Calculated properties

Al3NiSc3Si2, (10-10) slab, about 11 Å thick, orientation given in the ordered crystal's axes, with yttrium in place of the outermost scandium / PBEsol / work function 2.87 eV
IrGe4 (P3121), Pt substituting for Ge (site 2 of 3), 1 in 24 / PET-MAD-S 1.6 (machine-learned potential) / substitution energy -0.36 eV
MnInF3 (#2) / PBEsol+DMFT (remark: not the ground state) / largest lasting magnetic moment of any d shell in the paramagnetic regime 4.913 μB / highest instantaneous on-site magnetic moment of the d electrons 4.922 μB
Sn3IrLa (#107), (100)-oriented surface, 4.8 Å thin film / HSE06 / work function 4.04 eV
B5P2AsSb2 (#44), (010)-oriented surface, 6.8 Å thin film / HISS / calculated lowest direct bandgap 1.633 eV
AlCuRhHf (#216), substitutional niobium impurity at the hafnium site, 1 of 8 replaced / r²SCAN / density of states within about 0.4 eV of the Fermi energy 0.538 states/eV per atom
Na2CuAs (Cmcm) / HSE06 (remark: doubtful: it includes the strain energy of another functional's geometry) / heat of formation -0.46 eV per atom
ordered NaAlS0.5Se1.5 (#5), substitutional antimony impurity at the sulfur site, 1 of 6 replaced / PBEsol / cell spin magnetic moment 1 μB / largest local magnetic moment (spin contribution) 0.325 μB